We ran r²SCAN+rVV10 on Sn(SeO3)2 (R3) and found that its electron density-of-states effective mass is 5.4 m₀, its 300 K effective density of conduction-band states NC is 3.1e+20 cm^-3, its ΔE to next CB is 1.51 eV, its hole eff. mass is 5.3 m₀, its valence band DOS mass is 17 m₀ and its effective DOS Nv (T = 300 K) is 1.7e+21 cm^-3.